First-principles data

| formula | space group | method | density [g/cm³] | energy above competing phases [meV/atom] | cohesive energy [eV/atom] | states at Fermi level [per eV per atom] |
|---|---|---|---|---|---|---|
| L10 MnIr | P4/mmm | DFT (r2SCAN) | 15.14 | -132 | 5.65 | 0.47 |